Simulation summary

crystal	space group	method	result
trigold nitride (Au₃N)	Pm-3m	DFT (LDA)	shear modulus (Hill average) 26.40 GPa; Young's modulus (Hill average) 74.27 GPa; elastic constant C11 234.1 GPa; elastic constant C12 81.36 GPa; elastic constant C44 10.47 GPa
MoAlB₄	P6/mmm	PET-OMat-S (machine-learned potential)	shear modulus (Hill average) 140.7 GPa; Young's modulus (Hill average) 353.9 GPa; elastic constant C11 589.6 GPa; elastic constant C12 104.4 GPa; elastic constant C13 94.52 GPa; elastic constant C33 443.7 GPa
CaB₂S₄	Cccm	PET-OMat-S (machine-learned potential)	shear modulus (Hill average) 28.94 GPa; Young's modulus (Hill average) 71.64 GPa; Poisson's ratio (Hill average) 0.238; longitudinal speed of sound in a polycrystal 5.848 km/s; transverse speed of sound in a polycrystal 3.431 km/s; elastic Debye temperature 429.5 K
Na₂SnGeCl₆	R3	DFT-PBEsol	shear modulus (Hill average) 4.41 GPa; Young's modulus (Hill average) 11.47 GPa; elastic constant C11 16.98 GPa; elastic constant C12 9.78 GPa; elastic constant C13 5.90 GPa
K₃AlGa₂O₆	C2/m	MACE-MPA-0 (machine-learned potential)	shear modulus (Hill average) 61.62 GPa; Young's modulus (Hill average) 155.6 GPa; Poisson's ratio (Hill average) 0.263; longitudinal speed of sound in a polycrystal 6.662 km/s; transverse speed of sound in a polycrystal 3.780 km/s; elastic Debye temperature 543.8 K
La₂GaTe	Cmcm	PET-MAD-S 1.6 (machine-learned potential)	shear modulus (Hill average) 21.57 GPa; Young's modulus (Hill average) 56.57 GPa; Poisson's ratio (Hill average) 0.312; longitudinal speed of sound in a polycrystal 3.536 km/s; transverse speed of sound in a polycrystal 1.850 km/s; elastic Debye temperature 195.5 K
CaMgAsH	P4/nmm	PET-OMAD-S (machine-learned potential)	shear modulus (Hill average) 34.29 GPa; Young's modulus (Hill average) 82.31 GPa; elastic constant C11 124.6 GPa; elastic constant C12 -8.04 GPa; elastic constant C13 29.67 GPa; elastic constant C33 64.27 GPa
Ga5N3P2	R3m	PET-OMat-S (machine-learned potential)	shear modulus (Hill average) 60.04 GPa; Young's modulus (Hill average) 151.7 GPa; elastic constant C11 183.0 GPa; elastic constant C12 58.94 GPa; elastic constant C13 59.92 GPa; elastic constant C33 247.9 GPa
GaB3N3P	R3m	PET-OMat-S (machine-learned potential)	shear modulus (Hill average) 113.9 GPa; Young's modulus (Hill average) 289.9 GPa; elastic constant C11 317.7 GPa; elastic constant C12 170.6 GPa; elastic constant C13 94.66 GPa; elastic constant C33 588.5 GPa
LaPt₄Ag	P-6m2	PET-MAD-S 1.6 (machine-learned potential)	shear modulus (Hill average) 63.12 GPa; Young's modulus (Hill average) 167.3 GPa; elastic constant C11 244.5 GPa; elastic constant C12 109.5 GPa; elastic constant C13 110.5 GPa; elastic constant C33 289.1 GPa
nickel diphosphide (NiP₂)	Pnnm	PET-OMAD-S (machine-learned potential)	shear modulus (Hill average) 70.22 GPa; Young's modulus (Hill average) 180.2 GPa; energy relative to the pyrite structure 9.7 meV/atom; Poisson's ratio (Hill average) 0.283; longitudinal speed of sound in a polycrystal 6.844 km/s; transverse speed of sound in a polycrystal 3.767 km/s
BaScPt2Zn	I-4m2	SevenNet-0 (machine-learned potential)	shear modulus (Hill average) 20.12 GPa; Young's modulus (Hill average) 54.83 GPa; elastic constant C11 87.83 GPa; elastic constant C12 52.92 GPa; elastic constant C13 57.48 GPa; elastic constant C33 86.85 GPa
Cs₃SeO₄F	P-43m	SevenNet-0 (machine-learned potential)	shear modulus (Hill average) 9.03 GPa; Young's modulus (Hill average) 23.61 GPa; elastic constant C11 30.82 GPa; elastic constant C12 15.21 GPa; elastic constant C44 9.95 GPa; Poisson's ratio (Hill average) 0.307
Li₂TeI₄Br₂	C2	MACE-MPA-0+D3(BJ) (machine-learned potential)	shear modulus (Hill average) 5.20 GPa; Young's modulus (Hill average) 13.47 GPa; highest zone-centre vibration of the computed cell 252.8 cm⁻¹; energy of mixing from Li2TeI6 and Li2TeBr6 in the P-31m structure 5.140 meV/atom; Poisson's ratio (Hill average) 0.295
Y₃InN	Pm-3m	PET-OMat-S (machine-learned potential)	shear modulus (Hill average) 65.95 GPa; Young's modulus (Hill average) 157.4 GPa; elastic constant C11 174.3 GPa; elastic constant C12 41.42 GPa; elastic constant C44 65.63 GPa; Poisson's ratio (Hill average) 0.194
In₆PBi₄Sb	P3m1	PET-MAD-S 1.6 (machine-learned potential)	shear modulus (Hill average) 18.22 GPa; Young's modulus (Hill average) 47.24 GPa; elastic constant C11 64.33 GPa; elastic constant C12 28.84 GPa; elastic constant C13 21.93 GPa; elastic constant C33 74.55 GPa
K₂PbHfTe₄	P2/m	SevenNet-0 (machine-learned potential)	shear modulus (Hill average) 9.79 GPa; Young's modulus (Hill average) 25.66 GPa; Poisson's ratio (Hill average) 0.311; longitudinal speed of sound in a polycrystal 2.529 km/s; transverse speed of sound in a polycrystal 1.324 km/s; elastic Debye temperature 133.2 K
Cd₅S₄Te	P3m1	DFT-PBEsol	shear modulus (Hill average) 15.48 GPa; Young's modulus (Hill average) 42.49 GPa; elastic constant C11 77.39 GPa; elastic constant C12 47.34 GPa; elastic constant C13 40.31 GPa; elastic constant C33 87.47 GPa
Ti₂As₃S	P4mm	DFT-PBEsol	shear modulus (Hill average) 57.86 GPa; Young's modulus (Hill average) 150.0 GPa; elastic constant C11 180.1 GPa; elastic constant C12 119.8 GPa; elastic constant C13 64.16 GPa; elastic constant C33 245.9 GPa
ZnAlPS	R3m	PET-OMAD-S (machine-learned potential)	shear modulus (Hill average) 39.58 GPa; Young's modulus (Hill average) 101.6 GPa; elastic constant C11 137.4 GPa; elastic constant C12 51.10 GPa; elastic constant C13 43.51 GPa; elastic constant C33 151.6 GPa
Mg2Ge2PAs3	C2	MACE-MPA-0+D3(BJ) (machine-learned potential)	shear modulus (Hill average) 19.84 GPa; Young's modulus (Hill average) 54.03 GPa; Poisson's ratio (Hill average) 0.362; longitudinal speed of sound in a polycrystal 4.831 km/s; transverse speed of sound in a polycrystal 2.248 km/s; elastic Debye temperature 262.1 K
Na₂SiN₂	C2/m	GAM	shear modulus (Hill average) 17.45 GPa; Young's modulus (Hill average) 45.14 GPa; Poisson's ratio (Hill average) 0.293
dicalcium diphosphate (Ca₂P₂O₇)	C2/m	MACE-MPA-0 (machine-learned potential)	shear modulus (Hill average) 44.10 GPa; Young's modulus (Hill average) 113.4 GPa; Poisson's ratio (Hill average) 0.286; longitudinal speed of sound in a polycrystal 7.190 km/s; transverse speed of sound in a polycrystal 3.937 km/s; elastic Debye temperature 549.1 K
Ag₄Cu₂Ga	I4/mmm	PET-OMat-S (machine-learned potential)	shear modulus (Hill average) 20.62 GPa; Young's modulus (Hill average) 57.37 GPa; elastic constant C11 113.8 GPa; elastic constant C12 67.99 GPa; elastic constant C13 85.51 GPa; elastic constant C33 87.98 GPa